O dangling bond (backed by one Si) near the interface of SiO2 on Si0.75Ge0.25(110) strained to Si, 5.8 Å into the a-SiO2 from interface 1 by HSE (remark: one site in one model; one charge is only metastable; this method missed its lab check; includes rebonding) → vertical CTL from q = 0 to q = -1 with respect to the Si0.75Ge0.25 VBM 0.84 eV, relaxation energy after the vertical transition from charge 0 to -1 1.53 eV, total mass-weighted displacement, 0/-1 10.4 amu^½ Å